Calculated properties

Within HSE06 on r2SCAN geometries, an In atom (neighbours O at 2.05, 2.08, 2.09 and 2.13 Å; H at 2.33 Å; nearest metal Ga at 3.08 Å; 2.27 Å from the defect) at an O vacancy holding one H (charge 0; as H on metal; the missing O was bonded to 2 In and 1 Ga; nearest metals Ga at 1.8 Å, In at 2.3 Å, Zn at 2.9 Å, In at 3.0 Å and Ga at 3.1 Å) in low-density amorphous InGaZnO4 (4.75 g/cm³) (remark: not checked against measurements; a learned potential made the glass; this method's Ga and In couplings were 30 to 70% too small in two measured radicals; the isotropic part lacks core polarization; this form is never the stable one in HSE06) is found to have an A_iso(¹¹⁵In) of 74.7 MHz, a principal hyperfine parameter A_ii of ¹¹⁵In (smallest in magnitude) of 72.8 MHz, a ¹¹⁵In HFCC (intermediate-magnitude principal component) of 73.2 MHz and a principal value of A(¹¹⁵In) with the largest magnitude of 78.0 MHz. Within r²SCAN, an In atom (neighbours O at 2.13, 2.16, 2.20, 2.21, 2.21 and 2.25 Å; nearest metal Zn at 3.03 Å; 6.15 Å from the defect) at an O vacancy holding one H (charge 0; as H on metal; the missing O was bonded to 1 In and 2 Ga; nearest metals Ga at 1.7 Å, Ga at 2.1 Å, In at 3.0 Å, Ga at 3.2 Å and Ga at 3.3 Å) in In-Ga-Zn oxide (amorphous, 1:4:1 metal atomic ratio) (remark: not checked against measurements; a learned potential made the glass; it may ionize in a larger cell; this method's Ga and In couplings were 30 to 70% too small in two measured radicals; the isotropic part lacks core polarization; this form is never the stable one in HSE06) is found to have an A_iso(¹¹⁵In) of 123 MHz, a principal hyperfine parameter A_ii of ¹¹⁵In (smallest in magnitude) of 121 MHz, a ¹¹⁵In HFCC (intermediate-magnitude principal component) of 122 MHz and a principal value of A(¹¹⁵In) with the largest magnitude of 125 MHz. An In atom (neighbours O at 2.06, 2.10, 2.13, 2.13 and 2.17 Å; nearest metal Zn at 2.87 Å; 6.23 Å from the defect) at an O vacancy holding one H (charge 0; as H on metal; the missing O was bonded to 2 In and 1 Ga; nearest metals Ga at 1.8 Å, In at 2.4 Å, In at 2.5 Å, Ga at 3.1 Å and Zn at 3.2 Å) in In-Ga-Zn oxide (amorphous, 3:1:2 metal atomic ratio) was studied in LAK on r2SCAN geometries (remark: not checked against measurements; a learned potential made the glass; it may ionize in a larger cell; the isotropic part lacks core polarization; this form is never the stable one in HSE06), where its A_iso(¹¹⁵In) equals 78.0 MHz, its principal hyperfine parameter A_ii of ¹¹⁵In (smallest in magnitude) equals 76.0 MHz, its ¹¹⁵In HFCC (intermediate-magnitude principal component) equals 76.0 MHz and its principal value of A(¹¹⁵In) with the largest magnitude equals 83.0 MHz. Within r²SCAN, an In atom (neighbours O at 2.06, 2.09, 2.10, 2.20 and 2.26 Å; nearest metal Ga at 3.08 Å; 4.66 Å from the defect) at an O vacancy (charge +1; the missing O was bonded to 1 In and 2 Ga; nearest metals Ga at 1.6 Å, In at 2.1 Å, Ga at 2.8 Å, In at 3.4 Å and Ga at 3.5 Å) in amorphous indium gallium oxide with an atomic In:Ga ratio of 1:1 (remark: not checked against measurements; a learned potential made the glass; this method's Ga and In couplings were 30 to 70% too small in two measured radicals; the isotropic part lacks core polarization) is found to have an A_iso(¹¹⁵In) of 150 MHz, a principal hyperfine parameter A_ii of ¹¹⁵In (smallest in magnitude) of 147 MHz, a ¹¹⁵In HFCC (intermediate-magnitude principal component) of 148 MHz and a principal value of A(¹¹⁵In) with the largest magnitude of 155 MHz. Within LAK on r2SCAN geometries, an In atom (neighbours O at 2.15, 2.15, 2.18, 2.18 and 2.39 Å; H at 1.96 Å; nearest metal Zn at 2.87 Å; 1.96 Å from the defect) at an O vacancy holding one H (charge 0; as H on metal; the missing O was bonded to 4 In; nearest metals In at 1.8 Å, In at 2.4 Å, In at 2.7 Å, In at 2.7 Å and Zn at 3.4 Å) in amorphous In-Zn oxide (In:Zn = 5:1) (remark: not checked against measurements; a learned potential made the glass; it may ionize in a larger cell; the isotropic part lacks core polarization; this form is never the stable one in HSE06) is found to have an A_iso(¹¹⁵In) of 50.6 MHz, a principal hyperfine parameter A_ii of ¹¹⁵In (smallest in magnitude) of 44.1 MHz, a ¹¹⁵In HFCC (intermediate-magnitude principal component) of 45.0 MHz and a principal value of A(¹¹⁵In) with the largest magnitude of 62.8 MHz. Within r²SCAN, an In atom (neighbours O at 2.02, 2.05, 2.12 and 2.15 Å; nearest metal Zn at 3.14 Å; 3.97 Å from the defect) at an O vacancy with one H 2.2 Å away (charge 0; as H on metal; the missing O was bonded to 2 Ga and 1 Zn; the metals nearest to the vacant site are Ga at 1.9 Å, Zn at 2.5 Å, Ga at 2.7 Å, Zn at 3.1 Å and Zn at 3.2 Å) in In-Ga-Zn oxide (amorphous, 1:1:2 metal atomic ratio) (remark: not checked against measurements; a learned potential made the glass; this method's Ga and In couplings were 30 to 70% too small in two measured radicals; the isotropic part lacks core polarization; this form is never the stable one in HSE06) is found to have an A_iso(¹¹⁵In) of 49.8 MHz, a principal hyperfine parameter A_ii of ¹¹⁵In (smallest in magnitude) of 48.0 MHz, a ¹¹⁵In HFCC (intermediate-magnitude principal component) of 48.6 MHz and a principal value of A(¹¹⁵In) with the largest magnitude of 52.7 MHz. Within LAK on r2SCAN geometries, an In atom (neighbours O at 2.11, 2.13, 2.14, 2.14 and 2.18 Å; nearest metal Zn at 3.14 Å; 4.79 Å from the defect) at an O vacancy holding one H (charge 0; as H on metal; the missing O was bonded to 2 In and 1 Zn; nearest metals In at 2.1 Å, In at 2.2 Å, Zn at 2.8 Å, In at 3.5 Å and Zn at 3.7 Å) in amorphous In-Zn oxide (In:Zn = 2:1) (remark: not checked against measurements; a learned potential made the glass; it may ionize in a larger cell; the isotropic part lacks core polarization; this form is never the stable one in HSE06) is found to have an A_iso(¹¹⁵In) of 72.5 MHz, a principal hyperfine parameter A_ii of ¹¹⁵In (smallest in magnitude) of 71.8 MHz, a ¹¹⁵In HFCC (intermediate-magnitude principal component) of 72.2 MHz and a principal value of A(¹¹⁵In) with the largest magnitude of 73.4 MHz. Within LAK on r2SCAN geometries, an In atom (neighbours O at 2.05, 2.10, 2.14, 2.40 and 2.49 Å; nearest metal Ga at 3.15 Å; 2.13 Å from the defect) at an O vacancy holding one H (charge 0; as H on metal; the missing O was bonded to 2 In and 2 Ga; nearest metals Ga at 2.0 Å, In at 2.1 Å, Ga at 2.2 Å, In at 2.2 Å and Zn at 3.4 Å) in In-Ga-Zn oxide (amorphous, 2:3:1 metal atomic ratio) (remark: not checked against measurements; a learned potential made the glass; it may ionize in a larger cell; the isotropic part lacks core polarization; this form is never the stable one in HSE06) is found to have an A_iso(¹¹⁵In) of 607 MHz, a principal hyperfine parameter A_ii of ¹¹⁵In (smallest in magnitude) of 593 MHz, a ¹¹⁵In HFCC (intermediate-magnitude principal component) of 595 MHz and a principal value of A(¹¹⁵In) with the largest magnitude of 632 MHz. Within r²SCAN, an In atom (neighbours O at 2.05, 2.07, 2.07 and 2.14 Å; nearest metal Zn at 3.00 Å; 3.61 Å from the defect) at an O vacancy holding one H (charge 0; as H on metal; the missing O was bonded to 1 In and 2 Ga; nearest metals Ga at 1.8 Å, Ga at 2.3 Å, Ga at 3.1 Å, In at 3.4 Å and Ga at 3.5 Å) in amorphous In-Ga-Zn oxide (In:Ga:Zn = 1:2:1) (remark: not checked against measurements; a learned potential made the glass; this method's Ga and In couplings were 30 to 70% too small in two measured radicals; the isotropic part lacks core polarization; this form is never the stable one in HSE06) is found to have an A_iso(¹¹⁵In) of 37.9 MHz, a principal hyperfine parameter A_ii of ¹¹⁵In (smallest in magnitude) of 37.3 MHz, a ¹¹⁵In HFCC (intermediate-magnitude principal component) of 37.6 MHz and a principal value of A(¹¹⁵In) with the largest magnitude of 38.9 MHz. Within LAK on r2SCAN geometries, an In atom (neighbours O at 2.10, 2.13, 2.17, 2.21, 2.24 and 2.53 Å; nearest metal Ga at 3.02 Å; 5.0 Å from the defect) at an O vacancy with one H 3.4 Å away (charge 0; as H on metal; the missing O was bonded to 2 In and 2 Ga; the metals nearest to the vacant site are Ga at 1.9 Å, In at 2.0 Å, Zn at 2.2 Å, Ga at 2.9 Å and Zn at 3.7 Å) in In-Ga-Zn oxide (amorphous, 3:2:1 metal atomic ratio) (remark: not checked against measurements; a learned potential made the glass; the isotropic part lacks core polarization; this form is never the stable one in HSE06) is found to have an A_iso(¹¹⁵In) of 74.8 MHz, a principal hyperfine parameter A_ii of ¹¹⁵In (smallest in magnitude) of 73.2 MHz, a ¹¹⁵In HFCC (intermediate-magnitude principal component) of 73.4 MHz and a principal value of A(¹¹⁵In) with the largest magnitude of 77.9 MHz. An In atom (neighbours O at 2.06, 2.11, 2.16, 2.17 and 2.33 Å; nearest metal Ga at 3.11 Å; 4.69 Å from the defect) at an O vacancy holding one H (charge 0; as H on metal; the missing O was bonded to 2 Ga and 2 Zn; nearest metals Zn at 2.0 Å, Zn at 2.1 Å, Ga at 2.1 Å, Ga at 2.3 Å and Zn at 3.1 Å) in amorphous In-Ga-Zn oxide (In:Ga:Zn = 1:3:6) was studied in HSE06 on r2SCAN geometries (remark: not checked against measurements; a learned potential made the glass; this method's Ga and In couplings were 30 to 70% too small in two measured radicals; the isotropic part lacks core polarization; this form is never the stable one in HSE06), where its A_iso(¹¹⁵In) equals 101 MHz, its principal hyperfine parameter A_ii of ¹¹⁵In (smallest in magnitude) equals 97.0 MHz, its ¹¹⁵In HFCC (intermediate-magnitude principal component) equals 97.0 MHz and its principal value of A(¹¹⁵In) with the largest magnitude equals 109 MHz. Within r²SCAN, an In atom (neighbours O at 2.10, 2.15, 2.16, 2.19 and 2.20 Å; nearest metal Zn at 2.99 Å; 2.3 Å from the defect) at an O vacancy with one H 3.5 Å away (charge 0; as H on metal; the missing O was bonded to 3 In; the metals nearest to the vacant site are In at 2.0 Å, In at 2.3 Å, In at 2.5 Å, In at 2.8 Å and Zn at 3.4 Å) in In-Ga-Zn oxide (amorphous, 5:1:6 metal atomic ratio) (remark: not checked against measurements; a learned potential made the glass; it may ionize in a larger cell; this method's Ga and In couplings were 30 to 70% too small in two measured radicals; the isotropic part lacks core polarization; this form is never the stable one in HSE06) is found to have an A_iso(¹¹⁵In) of 101 MHz, a principal hyperfine parameter A_ii of ¹¹⁵In (smallest in magnitude) of 92.0 MHz, a ¹¹⁵In HFCC (intermediate-magnitude principal component) of 93.0 MHz and a principal value of A(¹¹⁵In) with the largest magnitude of 118 MHz.